| Compound | Space group | System | Method | Remark | Result | experiment |
|---|---|---|---|---|---|---|
| La3Ga5O12 | Ia-3d | - | r²SCAN | - | shear modulus 76 GPa; Young's modulus 197 GPa | - |
| Y4GaSe3 | I4/mmm | - | r²SCAN | - | formation energy -1.77 eV/atom | - |
| rhombohedral Fe3MnV6 | R-3m | (01-12) surface | r²SCAN | - | surface energy 2.74 J/m2 | - |
| Hg2WO4 | P21/c | - | HSE | - | theoretical band gap 3.59 eV | - |
| orthorhombic κ-Ga2O3 | - | - | r²SCAN | - | static dielectric constant 17.1 | Ga2O3 (C2/m): static permittivity = 10.2 (approximate value) |
| monoclinic PtPo7O16 | C2/c | - | r²SCAN | - | formation energy -1.01 eV/atom | - |
| orthorhombic Zr2O | Pnnm | - | anisotropic Eliashberg theory in r2SCAN | - | superconducting temperature by anisotropic Eliashberg theory in r2SCAN 0.0 K | - |
| tetragonal ordered CdSe0.5S0.5 | I-42d | temperature: 300 | r²SCAN | - | lattice thermal conductivity in its best direction at 300 K by the Boltzmann equation in r2SCAN 8.03 W/(m K); mean lattice thermal conductivity with one isotope of each element at 300 K by the Boltzmann equation in r2SCAN 8.10 W/(m K); share of the heat-carrying phonons' scattering that is by four-phonon collisions in r2SCAN at 300 K 35 %; free path beyond which half of the heat is carried at 300 K by the Boltzmann equation in r2SCAN 227.2 nm; lattice thermal conductivity along a at 300 K by the Boltzmann equation in r2SCAN 7.90 W/(m K); lattice thermal conductivity along b at 300 K by the Boltzmann equation in r2SCAN 7.90 W/(m K) | - |
| trigonal AlGa2InS4 | P3m1 | - | r²SCAN | - | density 3.59 g/cm³; energy above competing phases 94 meV/atom; cohesive energy 3.74 eV/atom | - |
| tetragonal FeMo8Ta | P4mm | - | r²SCAN | - | formation energy 0.02 eV/atom | - |
| tetragonal Rb2OHI | P4mm | - | r2SCAN+rVV10 | - | change of the mean refractive index with pressure 31.88 10⁻³ per GPa; largest stress-optic coefficient 8.50 per TPa; largest acousto-optic figure of merit for longitudinal sound 20.50 10⁻¹⁵ s³/kg; largest Brillouin figure n⁷p²/ρv 167.5 10⁻⁹ m² s/kg | - |
| rhombohedral ZrHf2B2C2 | R-3m | spin-orbit: if heavy | the bands' velocities (r2SCAN, with PBEsol's spin-orbit correction) | - | plasma energy in r2SCAN, with any correction for spin-orbit coupling 4.03 eV | - |
| CsInTe2 | I-42d | - | r2SCAN+rVV10 | - | formation energy -0.86 eV/atom | - |
| monoclinic CdCu2GeSe2S2 | C2 | - | derived from AMSET without the carriers' screening of phonons (r2SCAN's bands fitted to HSE06's, with spin-orbit coupling), and from the phonons' Boltzmann equation (r2SCAN) | - | peak figure of merit with holes at 600 K for the lattice scaled from 300 K 0.59 | - |
| NaAg3Bi2Ni4V6O24 | C2/c | (10-1) surface | r2SCAN+U | - | surface energy 0.90 J/m2 | - |
| hexagonal CdKAs | P63/mmc | - | HSE | - | theoretical band gap 0.55 eV | - |
| monoclinic WNaO2N | C2/c | gap: G0W0 | G0W0@r2SCAN | - | theoretical least direct gap by G0W0, before the exciton 4.82 eV | - |
| monoclinic Ti2PoO6 | C2 | (10-1) surface | r²SCAN | - | surface energy 0.64 J/m2 | - |
| CaYAl6 | P4/mmm | - | linear response in r2SCAN | - | electron-phonon coupling λ in r2SCAN 0.35 | - |
| tetragonal WAu4O5 | I-4 | temperature: 600, bands: hse06, carriers: holes, doping: 19 | perturbation theory (r2SCAN+U) | - | electronic permittivity, as AMSET was given it 4.9 | - |
| tetragonal WTa4Si3 | I4/mcm | - | r²SCAN | - | shear modulus 134 GPa; Young's modulus 339 GPa | - |
| trigonal WZrHfC3 | P3m1 | - | GGA-PBEsol | - | formation energy -0.65 eV/atom | - |
| orthorhombic TaMnO4 | Cmmm | - | r²SCAN | - | formation energy -2.68 eV/atom | - |
| tetragonal BeHgSe2 | I-42d | temperature: 300, mass of: Hg, mass: 63.5 | Boltzmann equation in r2SCAN, with Hg's mass set to 63.5 | - | mean lattice thermal conductivity at 300 K by the Boltzmann equation in r2SCAN, with one element's mass changed 2.95 W/(m K); lattice thermal conductivity in its best direction at 300 K by the Boltzmann equation in r2SCAN, with one element's mass changed 3.09 W/(m K); lattice thermal conductivity in its worst direction at 300 K by the Boltzmann equation in r2SCAN, with one element's mass changed 2.66 W/(m K); ratio of the best direction's lattice thermal conductivity to the worst's at 300 K by the Boltzmann equation in r2SCAN, with one element's mass changed 1.16; mean lattice thermal conductivity with one isotope of each element at 300 K by the Boltzmann equation in r2SCAN, with one element's mass changed 2.97 W/(m K); mean width of the phonons, as a share of their frequency, at 300 K by the Boltzmann equation in r2SCAN, with one element's mass changed 2.78 % | - |
| orthorhombic BeNH | Pmn21 | - | r2SCAN+rVV10 | - | density 1.62 g/cm³; energy above competing phases 85 meV/atom; cohesive energy 4.50 eV/atom | - |
| trigonal Mn3CdSeS3 | P3m1 | temperature: 300 | Boltzmann equation in r2SCAN | without scattering by spins | mean lattice thermal conductivity at 300 K by the Boltzmann equation in r2SCAN 4.98 W/(m K); lattice thermal conductivity in r2SCAN at 300 K in the worst direction 2.54 W/(m K); ratio of the lattice thermal conductivity in r2SCAN at 300 K in the best direction to that in the worst 2.4 | - |
| monoclinic Cs2KScB2O6 | P21 | - | r²SCAN | - | shear modulus 12 GPa; Young's modulus 33 GPa | - |
| rhombohedral GaCr4 | R-3m | - | HSE | - | theoretical band gap 0.20 eV | - |
| monoclinic CaLa4Pb2GeBi | C2/m | - | r²SCAN | - | density 7.23 g/cm³; cohesive energy 4.22 eV/atom; states at Fermi level 0.341 per eV per atom | - |
| tetragonal NiCo2Fe5 | P4/mmm | - | r²SCAN | - | magnetic moment 2.35 μB/atom | - |
| CdZnSb2 | Pca21 | - | phonons at Γ and the response to a field (r2SCAN) | - | static permittivity, as AMSET was given it 28.5; polar phonon's effective energy 13 meV | - |
| tetragonal Mn3Li3Ge2 | P-4m2 | - | r²SCAN | - | shear modulus 45 GPa; Young's modulus 109 GPa | - |